Relaxed structures from a DFT study of the reaction O-SiH(NMe2)2* + OH → O-SiH(NMe2)(OH)* + NMe2 (ligand's substitution by a radical; following O-H* + SiH(NMe2)3 → O-SiH(NMe2)2* + HNMe2; the grafted Si is bonded to one O of the surface) on α-cristobalite SiO2(101) with 4.9 single silanols per nm²

They can include metastable forms, forms that only their symmetry keeps from distorting, and reference structures, such as a clean host or a free molecule. Many lattices were held, and may come from another functional. Learned potentials proposed many of the starting structures, and made any amorphous part.

A slab (2 C, 23 H, 1 N, 65 O and 33 Si atoms), relaxed in r2SCAN+rVV10 with the first 40 atoms held:
124
Lattice="12.8567 0 0 -2.0524 12.6918 0 0 0 25" pbc="T T F"
H 7.08 2.814 6
H 3.353 5.987 6
H -0.375 9.16 6
H 8.755 12.333 6
H 1.73 0.184 6.474
H 10.859 3.357 6.474
H 7.132 6.53 6.474
H 3.405 9.703 6.474
O 5.86 1.102 7.332
O 2.133 4.275 7.332
O 11.262 7.448 7.332
O 7.535 10.621 7.332
Si 6.589 2.542 7.355
Si 2.862 5.715 7.355
Si -0.866 8.888 7.355
Si 8.264 12.061 7.355
Si 2.254 0.295 7.843
O 9.267 0.518 7.774
Si 11.383 3.467 7.843
O 5.539 3.691 7.774
Si 7.656 6.64 7.843
O 1.812 6.864 7.774
Si 3.929 9.813 7.843
O 10.941 10.037 7.774
O 0 2.816 7.898
O 9.129 5.989 7.898
O 5.402 9.162 7.898
O 1.675 12.335 7.898
Si 5.232 0.017 8.345
O 2.383 1.84 8.29
Si 1.505 3.19 8.345
O 11.512 5.013 8.29
Si 10.634 6.363 8.345
O 7.785 8.186 8.29
Si 6.907 9.536 8.345
O 4.058 11.358 8.29
O 7.806 2.577 8.414
O 4.078 5.75 8.414
O 0.351 8.923 8.414
O 9.481 12.096 8.414
Si 9.11 1.723 8.845
Si 1.642 8.064 8.846
O 10.409 2.68 8.863
Si 5.378 4.89 8.855
O 6.678 5.852 8.865
O 2.956 9.01 8.871
Si 10.784 11.238 8.854
O -0.772 12.195 8.866
O 5.277 0.636 9.834
O 1.565 3.846 9.815
O 10.647 7.034 9.816
O 6.879 10.129 9.85
O 8.957 1.142 10.342
O 5.212 4.283 10.343
O 1.348 7.485 10.322
O 10.613 10.669 10.359
O 0.175 2.12 11.195
O 9.208 5.383 11.228
Si 4.658 0.374 11.297
Si 0.919 3.556 11.256
Si 10.024 6.779 11.279
O 1.888 11.617 11.313
Si 6.313 9.958 11.353
O 5.543 8.551 11.519
O 3.595 1.547 11.624
O -0.138 4.722 11.607
O 9.024 7.975 11.704
O 5.324 11.188 11.707
Si 9.493 1.406 11.847
O 3.424 6.935 11.788
Si 1.958 7.602 11.813
Si 5.71 4.485 11.874
Si -1.687 10.863 11.872
O 10.949 0.757 12.093
O 7.193 3.885 12.106
O -0.219 10.23 12.057
O 9.632 2.978 12.181
O 5.809 6.049 12.249
Si 12.499 1.109 12.349
Si 8.729 4.309 12.348
O 2.13 9.145 12.265
O -1.572 12.424 12.27
O 5.829 0.475 12.412
O 2.081 3.577 12.384
O 11.219 6.758 12.369
Si 4.867 7.358 12.393
O 7.562 10.066 12.38
Si 1.33 10.543 12.4
Si 3.392 2.699 12.747
Si -0.344 5.861 12.74
O 8.438 0.694 12.832
O 4.677 3.674 12.826
O 0.963 6.811 12.823
Si 8.834 9.159 12.789
Si 5.133 12.374 12.794
O 10.147 10.094 12.864
O -0.146 1.823 13.803
O 8.941 4.96 13.827
O 4.622 7.742 13.93
O 1.523 11.162 13.888
H 0.759 1.786 14.147
H 9.855 4.955 14.149
O 3.038 1.991 14.177
O -0.718 5.15 14.16
H 3.404 1.109 14.317
H -0.395 4.25 14.288
O 8.469 8.573 14.271
O 4.976 11.79 14.278
H 8.643 7.641 14.44
H 5.19 8.351 14.441
H 2.247 10.816 14.459
H 6.81 9.495 15.192
O 5.868 9.516 15.421
Si 5.031 10.913 15.629
H 3.547 8.399 16.027
N 3.402 10.504 16.028
H 2.967 12.558 16.294
H 1.956 9.042 16.436
C 3.033 9.193 16.566
H 1.611 11.464 16.591
C 2.691 11.589 16.719
H 5.675 11.742 16.665
H 3.257 9.108 17.638
H 2.911 11.61 17.795
